Calculated properties

formula & space group & theory & volume [Å³ per atom] \\
\hline
Hf1 La1 Li1 O6 Ti1 & F$\bar{4}$3m, No. 216 & r2SCAN & 12.5 \\
WNbCo4 & F-43m & MACE-MPA-0 (machine-learned potential) & 12.4 \\